DFT results

N(CH3)2(ads) on CoAl(110), mixed Al–Co termination, 0.91 nm² cell; RPBE//rev-vdW-DF2 (remark: not checked against measurements; the surface itself rearranges; at best metastable in rev-vdW-DF2; a forced packing, past saturation); mean formation energy per adsorbate (8.8 per nm², against CH4(g), NH3(g) and H2(g)): 5.51 eV
Al2La (Fd-3m); PBEsol + defect scattering theory (remark: not checked against measurements; this defect holds the excess only below a site fraction of about 1e-09 at 400 °C); residual resistivity per at.% of excess La (dilute limit, with Al vacancy as the compensating defect): 78.3 μΩ cm
C (Fd-3m), carbon vacancies, charge +2, no free-carrier scattering, 1e20 defects/cm³; PBEsol (partly with r2SCAN force constants) + T-matrix and Boltzmann transport (remark: the same calculation in r2SCAN missed its lab check on dopants that give free carriers; from a small supercell, whose images affect the defect strongly; a lower structure may have been missed; this charge state may not be the stable one); lattice thermal conductivity at 300 K (free paths limited by boundaries to 20 nm): 59.2 W/(m K); lattice thermal conductivity at 300 K (free paths limited by boundaries to 100 nm): 146 W/(m K); lattice thermal conductivity at 300 K (free paths limited by boundaries to 1000 nm): 297 W/(m K)
Ru(0001) surface with a 1/4 ML p(2×2) oxygen adlayer in hcp hollow sites, surface Ru atom (bonded to 9 Ru, and to O of the adsorbate; 1.2 Å below the adsorbate-free surface's top heavy atom; one of 3 alike) beside reacted RuO4 (split into O2Ru (on Ru) and 2 × O (on Ru)), coverage 0.99 per nm²; r2SCAN+rVV10 (remark: other products may be lower); shortest bond length Ru-Ru: 2.58 Å; longest bond length Ru-Ru: 2.72 Å; bond length Ru-O (to the adsorbate): 1.92 Å
free-standing rutile (P42/mnm) TiO2(100) slab with 6 cation layers, at +2% biaxial strain, bare; r2SCAN on r2SCAN+rVV10 geometries (remark: not checked against measurements; these methods wrongly put other TiO2 phases below rutile); energy relative to the bulk rutile (P42/mnm) phase without strain: 276.6 meV per cation; energy of the equally strained crystal that it was cut from relative to the bulk rutile (P42/mnm) phase without strain: 23.7 meV per cation
α-cristobalite SiO2(101) surface with 4.9 single silanols/nm², etch step (*O)3SiCl + Cl2(g) → (*O)2SiCl2 + *OCl (Cl2 breaking the Si-O back bond), 1.63 nm² cell; HSE06-D3(BJ)//r2SCAN+rVV10 with a ωB97M-V cluster correction (remark: not checked against measurements); adsorption energy before reaction (negative if bound): -0.35 eV; reaction energy (from the separated reactants to the product): 2.12 eV
InGaZnO4 (amorphous, low density, 5.24 g/cm³), O atom (bonded to 3 Ga; to 3 Ga and 1 Zn without the defect; 2.69 Å from the defect) at an O vacancy holding one H (charge +1; as H on metal; the missing O was bonded to 2 In and 1 Ga; nearest metals In at 2.0 Å, Ga at 2.0 Å, In at 2.1 Å, Ga at 3.0 Å and In at 3.5 Å); LAK on r2SCAN geometries (remark: such values missed their lab check; a learned potential made the glass); quadrupole coupling C_Q of ¹⁷O: -3.57 MHz
Co2Al9 (P21/c); rev-vdW-DF2; harmonic enthalpy of formation at 298 K: -0.333 eV/atom
amorphous HfO2 with 6.7 OH per nm², surface O atom (bonded to H and 3 Hf; 3.2 Å below the adsorbate-free surface's top heavy atom) beside reacted HI (split into I (on Hf) and H (on O)), coverage 0.84 per nm²; r2SCAN+rVV10 (remark: one small patch, and a learned potential made the glass; other products may be lower); bond length O-H: 0.97 Å; shortest bond length O-Hf: 2.23 Å; longest bond length O-Hf: 2.54 Å
diamond cubic Si, nearest-neighbor O(i)–S(Si) pair, charge +2, Cs symmetry, atom: the defect's O, with 2 Si as neighbours; r2SCAN; on-site force constant (stiffest axis, with all other atoms held): 58.0 eV/Å²; on-site force constant (middle axis, with all other atoms held): 4.58 eV/Å²; on-site force constant (softest axis, with all other atoms held): 1.58 eV/Å²
inward diffusion of C at the stepped Mo(321) surface, 1.8 C atoms/nm², from its most stable site on the surface to that up to 2.15 Å deep; rev-vdW-DF2 + harmonic transition-state theory; log10 of the rate constant in s⁻¹ (200 °C): -6.0; log10 of the rate constant in s⁻¹ (300 °C): -2.7; log10 of the rate constant in s⁻¹ (400 °C): -0.4
CH2CHCHO* + O* → CH2CHCO* + OH* step on the (111) surface of Rh; rev-vdW-DF2 (remark: this method missed its lab check); activation barrier from the separately adsorbed reactants: 1.50 eV